DFT results

Formula & Symmetry & Method & Atomic volume [Å^3/atom] \\
\hline
CuScSeS & Cm & r2SCAN & 19 \\